## polar orthorhombic (Pca21) ZrO2 with Gd on 3.12% of the cation sites, Sc on 3.12% of the cation sites and compensating vacancies on 1.56% of the O sites, stress-free, one quasi-random Zr30GdScO63 cell, lowest unconstrained path found for polarization reversal in 32 formula units
LDA results
remark: not checked against measurements
ferroelectric switching barrier: 22.7 meV per formula unit

## an O vacancy near the interface of SiO2 on 4H-SiC(11-20), 0.6 Å into the amorphous SiO2 from interface 2, at a site bonded to 1 C + 1 Si
HISS results
remark: one site in one model; one charge is only metastable; the same calculation in HSE06 missed its lab check
trap energy E_T − E_V for the +2/+1 transition, with E_V of 4H-SiC: -0.34 eV

## 4H-SiC (P63mc), vacancy of C next to a vacancy of Si, 4H polytype, charge -3, spin 1/2, on the hexagonal site of C and the quasi-cubic site of Si, about Cs symmetry, nucleus: C with 4 Si at 1.88 to 1.90 Å, 1.9 Å from the atom with the most spin, mean of 2 alike
r2SCAN on HSE06 geometries results
remark: in a test radical the isotropic part was over 25% off the all-electron value
¹³C Fermi contact term a: 16.9 MHz
anisotropic ¹³C HFC A_aniso (A∥ = A_iso + 2A_aniso): 3.21 MHz

## gas-phase dissociative electron attachment e⁻ + BCl2(SMe) → BCl(SMe)⁻ + Cl
PBE0-D3(BJ)//ωB97X-D3(BJ) results
remark: not checked against measurements
thermodynamic energy threshold E_thr at 0 K: 4.07 eV

## an isolated pair of neutral O and Kr atoms, lowest electronic state found, classical scattering by the repulsive part of the potential, by centre-of-mass energy
scalar-relativistic Hartree-Fock results
remark: not checked against measurements
diffusion cross-section Q⁽¹⁾ at E = 100 eV: 2.61 Å²
diffusion cross-section Q⁽¹⁾ at E = 300 eV: 1.58 Å²
diffusion cross-section Q⁽¹⁾ at E = 1000 eV: 0.744 Å²
diffusion cross-section Q⁽¹⁾ at E = 3000 eV: 0.329 Å²

## hydroxylated α-cristobalite SiO2(101) (single silanols, 4.9 OH/nm²), C atom (in C7H9Ru; bonded to H, 2 C and Ru; one of 4 alike) of the adsorbed product of the step O-H* + Ru(EtCp)(dmpd) → O-Ru(EtCp)* + Hdmpd (dmpd = 2,4-dimethylpentadienyl), at a coverage of 0.61/nm²
HSE06 ΔSCF on r2SCAN+rVV10 geometries results
remark: its lab check passed, but had no case like this; the product may have lower forms
C 1s core-electron binding energy (CEBE) from the adsorbate-free substrate's vacuum level on a scale anchored to one measured line: 290.47 eV

## gas-phase reaction Hf(NMe2)3(SH) → Hf(NMe2)3 + SH
a collision-limit estimate on CCSD(T)//PBE0-D3(BJ) results
remark: not checked against measurements
upper-limit estimate of log10(k_∞ / s⁻¹) at T = 200 °C: -29.1
upper-limit estimate of log10(k_∞ / s⁻¹) at T = 300 °C: -20.9
upper-limit estimate of log10(k_∞ / s⁻¹) at T = 400 °C: -15.3

## P42/nmc HfO2 containing 3.12% uncompensated V_O per O site, lattice-matched to the (111) plane of the polar phase at +2% biaxial strain, in its own lowest-energy orientation, Hf32O62 supercell
r²SCAN results
remark: not checked against measurements; the tetragonal cell is distorted, and is tetragonal only on average
average high-frequency dielectric constant ε_∞: 4.97

## HfZrO4 (#7), Fe_Hf center, polar orthorhombic phase, Hf and Zr in alternate (001) planes, charge +2, spin 2, about C1 symmetry, nucleus: O with 1 Fe at 1.79 Å, 1 Zr at 2.53 Å and 1 Hf at 2.78 Å, 1.79 Å from the atom with the most spin
HSE06 results
remark: a lower, rearranged state exists; the ground state is unsure
smallest-magnitude principal value of the ¹⁷O hyperfine tensor: -2.88 MHz
¹⁷O A-tensor eigenvalue of intermediate magnitude: 16.8 MHz
¹⁷O A-tensor eigenvalue of largest magnitude: -64.8 MHz
core-polarization contribution to the ¹⁷O isotropic hyperfine coupling constant: 26.5 MHz

## SiHOH* → OH* + SiH* on Mo(111)
RPBE//rev-vdW-DF2 results
activation energy (E_a) relative to the adsorbed reactant state: 0.32 eV

## rutile TiO2 (P42/mnm), interstitial Co
DD-RSH-CAM results
minimum Co–O interatomic distance in charge state +4: 1.78 Å
minimum Co–O interatomic distance in charge state +3: 1.80 Å
minimum Co–O interatomic distance in charge state +2: 1.88 Å
minimum Co–O interatomic distance in charge state +1: 1.90 Å

## Ta-site Ti in amorphous Ta50C25N25, averaged over sites
r²SCAN results
remark: a learned potential made the glass
Bader charge of Ti: 1.55 e
Ti Bader volume: 9.4 Å^3
Ti magmom: 0.0 μ_B
distance from Ti to its nearest neighbor: 2.05 Å

## bare cubic TaN(100), distorted, Xe atom (bonded to Ta of the surface) of reacted XeF2 (split into Xe (on Ta) and 2 × F (on Ta)), coverage 0.65 per nm²
r2SCAN on r2SCAN+rVV10 geometries results
remark: the thin slab distorts; the surface is metastable, as it has a lower form; other products may be lower
net Bader charge of the xenon atom in the ground state: 0.05 e
Bader charge on core-ionised Xe, counting the hole's positive charge: 0.81 e
gain in QTAIM electron population of the adsorbate due to the core hole (exaggerates the charge transfer): 0.31

## O vacancy with 2 added F atoms near the amorphous Al2O3/amorphous InGaZn4O7 interface, 5.2 angstroms inside the Al2O3 (amorphous) from interface 1
HSE06 results
remark: one site in one model; includes a wider rearrangement of the stack; not checked against measurements
binding energy against dissociation into 2 free F atoms (positive = bound), with charge 0 conserved: 11.71 eV

## Ca replacing Al at the 180° (11-20) DW in wurtzite-phase AlN, armchair IDB, q = -1, 1 defect per 107 Å² of wall, rigid planar wall motion
r2SCAN+rVV10 results
remark: not checked against measurements; uncorrected for its images' field, which can attract the wall
migration barrier for the domain-wall step through the defect, easier direction: 1.848 eV
energy barrier for the domain wall to step through the defect in the harder direction: 1.848 eV
overall energy barrier for the domain wall to pass the defect, easier direction: 2.199 eV
overall activation energy for the domain wall to cross the defect, harder direction: 2.199 eV

## reaction RhCp(CO)2(g) + 19/4 H2O2(g) → Rh(s) + 3/4 CpH(g) + 13/4 CO2(g) + 5 H2O(g)
r2SCAN+rVV10//rev-vdW-DF2 results
remark: this method missed its lab check, putting depositions too far uphill
reaction energy (electronic): -16.06 eV
free energy of reaction, ΔG_r, at 200 °C and a partial pressure of 1 bar for each gas: -18.04 eV
free energy of reaction, ΔG_r, at 300 °C and a partial pressure of 1 bar for each gas: -18.44 eV
free energy of reaction, ΔG_r, at 400 °C and a partial pressure of 1 bar for each gas: -18.82 eV

## amorphous InGaZnO4 of low density (5.24 g/cm³), O atom (bonded to 2 In and 1 Ga; 3.32 Å from the defect) at an O vacancy holding two H (charge +2; as one H on metal and a hydroxyl; the missing O was bonded to 2 In and 2 Zn; nearest metals Zn at 1.9 Å, Zn at 2.0 Å, In at 2.3 Å, In at 2.7 Å and Ga at 3.5 Å)
LAK on r2SCAN geometries results
remark: such values missed their lab check; a learned potential made the glass
¹⁷O quadrupolar coupling constant C_Q: 4.43 MHz

## bare W(110) surface, Mo(CO)6 adsorbed on a full inhibitor layer of ethanol (bound by EtOH → C2H5O* + ½ H2; 6.7 per nm²), less one molecule per cell,, 1.48 nm² supercell
optB88-vdW//r2SCAN+rVV10 results
remark: not checked against measurements; the reference layer relaxed to a lower form
molecular ΔE_ads (negative for binding): -0.41 eV

## gas-phase EI fragmentation pathway WCl4(OH) + e⁻ → WCl3(OH) + Cl⁺ + 2e⁻
ωB97M-V//ωB97X-D3(BJ) results
remark: not checked against measurements
thermodynamic energy threshold E_thr at 0 K: 16.07 eV

## initially bare Cu(110), after adsorbing 16.7 F per nm², 0.72 nm² cell
r2SCAN+rVV10 results
remark: a rebuilt layer, which a real surface needn't reach; from a provisional projection
bond-averaged F–Cu ICOHP for added F with 3-fold Cu coordination and at least one bonded Cu more than 0.6 Å above it: -1.25 eV
average ICOBI-derived bond order between added F and its bonded Cu neighbors (3 in all, at least one more than 0.6 Å above it): 0.13

## CH2C(C)C(C)CHCHCC adsorbed on the Ru(0001) surface
RPBE//rev-vdW-DF2 results
remark: the same calculation in rev-vdW-DF2 missed its lab check
formation energy relative to CH4(g) and H2(g): 12.29 eV

## Σ51 (117)[1-10] symmetric tilt grain boundary in CsCl-type NiAl
r²SCAN results
min. Al-Al interatomic distance, d_min: 2.54 Å
min. Al-Ni interatomic distance, d_min: 2.32 Å
min. Ni-Ni interatomic distance, d_min: 2.50 Å

## Al(C2H5)3Cl adsorbed on the Al/Ir-terminated IrAl(110) surface
RPBE//rev-vdW-DF2 results
remark: the same calculation in rev-vdW-DF2 missed its lab check; a bond is so stretched that an adsorbate may be little more than its pieces; some starts fell apart, so it may be short-lived
E_f (vs. Al(s), CH4(g), HCl(g), H2(g)): 4.29 eV

## Ti3AlC(001)/m-HfO2(001)/Ti3AlC(001) stack, added N atom (bonded to 2 Al at 2.00 Å, 3 Ti at 2.14 to 2.27 Å and 1 Hf at 2.75 Å; 0.4 Å outside the electrode's outer plane) at interstitial N (0.4 Å outside the electrode's outer plane) in a stack
r2SCAN ΔSCF results
remark: atoms' shifts narrowly missed their lab check; one small model of the interface; the stack's own moments are left out; the oxide's binding energies are probably too high
N 1s BE (vs. E_F, calibrated to one measured line): 397.15 eV